Calculated properties

C7Hf2Ta3V2 (R3m, no. 160), ε_biax = +2.4% in the (0001) plane by MACE-MPA-0 (machine-learned potential) → mean atomic volume 11.3 Å3/atom
HfWO4 (Pc), +2.4% shear strain between [001] and [010] by PBEsol → D(E) averaged from about 0.4 eV below to about 0.4 eV above EF 0.336 states/eV per atom, energy difference ΔE with respect to the unstrained lattice 2.533 meV/atom, τ_shear 3.116 GPa
alpha-OSn, ε_biax = -1.5% in the (001) plane by LDA (remark: without LO-TO splitting) → highest phonon wavenumber at q = 0 (without LO–TO splitting) 494 cm-1
RhCu2 (P-3m1) by vdW-DF-cx → calculated electronic band gap 0.00 eV
AsBrPbSr (Pmm2, no. 25) by revPBE → average electron effective mass 0.76 m₀
GeN4SiSn (Pm, no. 6), uniaxial [100] strain of +1% by PET-OMat-S+D3(BJ) (machine-learned potential) → energy difference ΔE with respect to the unstrained lattice 0.503 meV/atom, uniaxial stress σ (positive in tension) 1.000 GPa
rock-salt ZnTe (Fm-3m) by RPBE → calculated electronic band gap 0.00 eV [observed: ZnTe (F-43m): band gap = 2.26 eV (bulk)]
MoNTi (P3m1, no. 156) by SevenNet-l3i5 (machine-learned potential) → shear modulus (VRH average) 87.88 GPa, modulus of elasticity (Hill average) 238.3 GPa, elastic stiffness constant C11 400.0 GPa, elastic stiffness constant C12 184.6 GPa, elastic stiffness constant C13 213.4 GPa, elastic stiffness constant C33 472.5 GPa
Na3NbS4 (I-43m, no. 217) by r²SCAN → mean atomic volume 22.6 Å3/atom
ordered WTe1.5S0.5, free-standing 2D crystal by HSE06 → calculated electronic band gap 1.76 eV
ClHOPb (Pnma, no. 62), shear strain of +4.5% between the [001] and [010] directions by HSE06@PBE → calculated minimum direct energy gap 4.473 eV
Co3FePt4 (P-4m2, no. 115), ε_biax = +0.75% in the (001) plane by PBEsol → mean atomic volume 13.1 Å3/atom
VO2 (P21/c) by PBEsol (remark: doubtful: it includes the strain energy of another functional's geometry) → ΔEf -2.58 eV atom⁻¹ [observed: formation enthalpy = -341.2 kcal/mol for V2O4 (monoclinic distorted rutile, 298.15 K)]
ordered WSe1.25Te0.75 (Cm, no. 8), shear strain of +3.6% between the [100] and [010] directions by PBE (remark: doubtful) → hole effective mass mh* harmonically averaged over directions 0.965 m₀
AsBrCd2, free-standing 2D crystal by rSCAN (remark: doubtful) → electron affinity 4.39 eV
OsSe2 (Pnnm) by HSE03 → calculated minimum direct energy gap 1.031 eV